Computed values

Ga-III, (110) surface, 18.0 Å slab | PBEsol+D3 | work function Φ 4.30 eV [experiment: Ga (Cmce): work function = 4.35 eV (polycrystal, 273 K, photoemission)]
YRhAu2 (I4/mmm, no. 139), (100) surface, 4.0 Å slab | PBEsol | work function Φ 3.78 eV
PtZn3, thin (100)-oriented layer, approximately 8 Å thick, with Co on the outermost Pt sites | PBEsol | work function Φ 4.47 eV
HfCrRuAl (F-43m, no. 216), (110) surface, 6.6 Å slab | mBEEF | work function Φ 4.41 eV